Simulation summary

## hexagonal titanium orthosilicate (space group P6_3mc), +1% biaxial strain in (0001), no Poisson relaxation
HSE06 results
calculated E_gap: 5.66 eV

## La2TaAsO8 (space group Cm)
PBEsol results
calculated E_gap: 2.20 eV

## LiTaO3 (space group Pm-3m)
HSE06@PBE results
calculated E_gap: 4.08 eV
measured: LiTaO3 (R3c): band gap 4.8 eV

## cubic tungstia, under uniaxial strain of -4.5% in the [001] direction, other dimensions fixed
HSE06@PBE results
calculated E_gap: 2.10 eV
measured: unstrained WO3 (phase not stated): band gap 2.8 eV (indirect, approximate)